LaNpAu4Ge4 [Cmmm] by PBEsol+SOC (remark: doubtful: the cell and its end members may not have kept one structure) => alloy formation enthalpy from the I4/mmm parent compounds NpAu2Ge2 and LaAu2Ge2 65.23 meV/atom